Computed values

Task: estimate the DFT-r2SCAN result for Mg2HfZr2 (I4/mmm).
Answer: rms Fermi velocity 4.39 10⁵ m/s, a-axis plasma frequency 4.25 eV, plasma frequency ωp along b 4.25 eV and ωp,c 2.94 eV

Task: estimate the DFT-r2SCAN result for Hf2S (P6_3/mmc).
Answer: rms Fermi velocity 4.22 10⁵ m/s, a-axis plasma frequency 2.98 eV, plasma frequency ωp along b 2.98 eV and ωp,c 3.02 eV

Task: estimate the DFT-r2SCAN result for LiNiSn2 (Fm-3m).
Answer: rms Fermi velocity 7.33 10⁵ m/s, a-axis plasma frequency 6.17 eV, plasma frequency ωp along b 6.17 eV and ωp,c 6.17 eV

Task: estimate the DFT-r2SCAN result for Ti4C3N (R-3m).
Answer: rms Fermi velocity 6.71 10⁵ m/s, a-axis plasma frequency 4.88 eV, plasma frequency ωp along b 4.88 eV and ωp,c 3.55 eV

Q: What does DFT-r2SCAN give for Pt3Au (Pm-3m)?
A: The rms Fermi velocity is 5.58 10⁵ m/s.

Task: estimate the DFT-r2SCAN result for Sc2GeTe (R-3m).
Answer: rms Fermi velocity 5.76 10⁵ m/s, a-axis plasma frequency 2.23 eV, plasma frequency ωp along b 2.23 eV and ωp,c 2.07 eV

Q: What does DFT-r2SCAN give for Ca3Al (Pm-3m)?
A: The rms Fermi velocity is 3.19 10⁵ m/s, the a-axis plasma frequency is 2.83 eV, the plasma frequency ωp along b is 2.83 eV and the ωp,c is 2.83 eV.

Task: estimate the DFT-r2SCAN result for MoOs3 (P6_3/mmc).
Answer: rms Fermi velocity 5.40 10⁵ m/s, a-axis plasma frequency 5.25 eV, plasma frequency ωp along b 5.25 eV and ωp,c 8.27 eV